Computed values

initially bare tetragonal SrTiO3(001), TiO2-ended, after replacing 14.9 O per nm² by S, 1.21 nm² cell
functional: r2SCAN+rVV10
remark: a rebuilt layer, which a real surface needn't reach; from a provisional projection
mean ICOHP of the intact back bonds to O before the modification (surface Ti bonded to 1 S of the added atoms): -4.60 eV
mean ICOHP of the intact back bonds to O after the modification (surface Ti bonded to 1 S of the added atoms): -4.51 eV

a-Ga-Zn-O (cation ratio Ga:Zn = 1:2), O atom (bonded to 1 Ga and 3 Zn; 3.37 Å from the defect) at interstitial H (charge -1; as a hydroxyl; nearest metals Ga at 2.3 Å, Zn at 2.4 Å, Zn at 2.6 Å, Zn at 2.7 Å and Zn at 3.0 Å)
functional: HSE06 on r2SCAN geometries
remark: such values missed their lab check; a learned potential made the glass; metals trap two of the electrons, and in HSE06 such forms are almost never as stable as charge +1; includes a lasting rearrangement of the glass
quadrupole coupling C_Q of ¹⁷O: -3.38 MHz